{"compound": "BaLaZnIn3", "space_group": "P3m1, #156", "method": "MACE-MPA-0 (machine-learned potential)", "remark": "doubtful: the cell and its end members may not have kept one structure", "ΔE_mix vs. P6/mmm BaLaZn4 and P6/mmm BaLaIn4 [meV/atom]": -17.9}